L12 AgPt3 (r2SCAN structure) was studied in r²SCAN + Boltzmann transport with a constant mean free path (remark: not checked against measurements), where its Δρ⊥/ρ0 (orbital, averaged over three axes, Bλ = 100 T·nm) equals 2.5 %, its Δρ⊥/ρ0 (orbital, averaged over three axes, Bλ = 1000 T·nm) equals 54 %, its orbital magnetoresistance with field parallel to current (average of three axes, B times mean free path = 100 T nm) equals 1.2 % and its orbital magnetoresistance with field parallel to current (average of three axes, B times mean free path = 1000 T nm) equals 20 %.
Within PBEsol + Boltzmann transport with a constant mean free path, Cu4KSb2 in R-3m, No. 166 (r2SCAN structure) (remark: not checked against measurements) is found to have a Δρ⊥/ρ0 (orbital, averaged over three axes, Bλ = 100 T·nm) of 1.8 %, a Δρ⊥/ρ0 (orbital, averaged over three axes, Bλ = 1000 T·nm) of 54 %, an orbital magnetoresistance with field parallel to current (average of three axes, B times mean free path = 100 T nm) of 1.4 % and an orbital magnetoresistance with field parallel to current (average of three axes, B times mean free path = 1000 T nm) of 16 %.
Within HSE06 + Boltzmann transport with a constant mean free path, CaSb2 in P21/m (r2SCAN structure, axes b < a < c) (remark: not checked against measurements; without dispersion, so weakly bound layers or chains may lie too far apart) is found to have a Δρ⊥/ρ0 (orbital, averaged over three axes, Bλ = 100 T·nm) of 3.3 %, a Δρ⊥/ρ0 (orbital, averaged over three axes, Bλ = 1000 T·nm) of 97 %, an orbital magnetoresistance with field parallel to current (average of three axes, B times mean free path = 100 T nm) of 1.2 % and an orbital magnetoresistance with field parallel to current (average of three axes, B times mean free path = 1000 T nm) of 20 %.
Within HSE06 + Boltzmann transport with a constant mean free path, In4PdSr in Cmcm, No. 63 (r2SCAN structure, axes a < c < b) (remark: not checked against measurements) is found to have a Δρ⊥/ρ0 (orbital, averaged over three axes, Bλ = 100 T·nm) of 3.8 %, a Δρ⊥/ρ0 (orbital, averaged over three axes, Bλ = 1000 T·nm) of 72 %, an orbital magnetoresistance with field parallel to current (average of three axes, B times mean free path = 100 T nm) of 1.5 % and an orbital magnetoresistance with field parallel to current (average of three axes, B times mean free path = 1000 T nm) of 22 %.